Simulation summary

Compound, Space group, Case, Method, Remark, Result
Bi1 In4 Te3, I4/mmm, -, HSE06, -, mean density of states in a window of roughly ±0.4 eV centred on EF 0.320 states/eV per atom
Sr2AuN, R3m, "(11-20) surface, 3.8 Å film", HSE06, -, theoretical electronic band gap 1.5 eV
Cs6Sn2Bi5Sb, P1, -, r²SCAN, -, heat of formation -0.5 eV per atom
Cu1 Fe1 Hf2(110) surface, P4/mmm, 6.6 Å thin film, HSE12, doubtful, work function φ 4.1 eV
C4 Ga4 Mn2 Mo1 Ta5, Cm, two solute atoms far from each other, PBEsol, -, mean density of states in a window of roughly ±0.4 eV centred on EF 0.489 states/eV per atom; spin polarization around the Fermi energy -3.49 %; cell spin magnetic moment 5.835 μB; maximum local spin moment 1.554 μB
Al5 Co1 Ni3 Pt1, P4mm, "Hg(Al) (site 5 of 5), sublattice concentration 1/20", r²SCAN, -, energy of substitution 2.3 eV
Li2ZnHfS4, P-42m, -, PBEsol, -, heat of formation -1.2 eV per atom
Cu1 Ru1 Sr2 Zn6, C2/m, -, AM05, -, mean density of states in a window of roughly ±0.4 eV centred on EF 0.461 states/eV per atom
C2 Hf1 Ti2(11-20) surface, R-3m, 6.3 Å thin film, r2SCAN+SOC, -, theoretical electronic band gap 0.0 eV
Ni1 Pt1 S4, P2/m, -, r2SCAN+D3(BJ), -, volume per atom 17 Å^3/atom
Au2 Hf2 In1(101) surface, P4_2/mnm, 10.2 Å thin film, vdW-DF-cx, -, theoretical electronic band gap 0.0 eV
Ba1 In1 P1, P4/nmm, "V(Ba) (q = 0), vs. pure elements, 24 atoms/cell", PBEsol, -, formation energy 5.1 eV
Ag2 Ca1 S4 Sn1(100) surface, I-42m, 15.3 Å thin film, sX-LDA, -, theoretical electronic band gap 1.9 eV
Mg1 Pd2 Zr1(110) surface, P4/mmm, 6.8 Å thin film, PBEsol, -, γ_surf 1.3 J m⁻²
Cd4 Mg1 Te5, R3m, -, MACE-MPA-0+D3(BJ) (machine-learned potential), -, bulk elastic modulus 38 GPa
Pd2 Se3 Sn1(0001) surface, P-3m1, 5.0 Å thin film, HSE06, -, mean density of states in a window of roughly ±0.2 eV centred on EF 0.596 states/eV per atom
Sc2Pt9Bi, P4/mmm, -, PBEsol, -, lattice parameter along the a axis 3.990 Å; cell length c 12.09 Å
Ag5 Se1(10-10) surface, P-62m, 4.4 Å thin film, LDA, doubtful: it includes the strain energy of another functional's geometry, γ_surf 1.2 J m⁻²
laurionite-type HPbOI(010) surface, -, 6.3 Å thin film, vdW-DF-C09, -, E_vac − E_CBM 2.6 eV
Ni3Cu5, Cmmm, -, AM05, doubtful: it includes the strain energy of another functional's geometry, heat of formation 0.0 eV per atom
Ge1 Ir2 La1 P1, P4/nmm, "V(P) (q = 0), 30-atom simulation cell", HSE06, -, mean density of states in a window of roughly ±0.4 eV centred on EF 0.380 states/eV per atom
Br4 Ca1 Tl2(100) surface, C2/m, 12.2 Å thin film, r2SCAN+SOC, -, E_vac − E_CBM 2.9 eV
Ir1 Te6 V2, C2/m, -, PBEsol, without LO-TO splitting, ω_max(Γ) 264 cm^-1
Ba3 La1 O4(010) surface, C2/m, 5.7 Å thin film, vdW-DF-cx, -, mean density of states in a window of roughly ±0.2 eV centred on EF 0.322 states/eV per atom